{"compound": "hexagonal gallium(II) sulfide", "method": "r2SCAN+rVV10", "bulk modulus [GPa]": 35, "experimental value": "bulk modulus = 37 GPa"}
{"compound": "Ag₂MgSnSe₄", "space_group": "I4̄2m", "method": "r2SCAN", "bulk modulus [GPa]": 49}
{"compound": "GdMo₁₆O₄₄", "space_group": "R3̄", "method": "r2SCAN", "bulk modulus [GPa]": 41}
{"compound": "CaPd5As2", "space_group": "Immm", "method": "r2SCAN", "bulk modulus [GPa]": 120}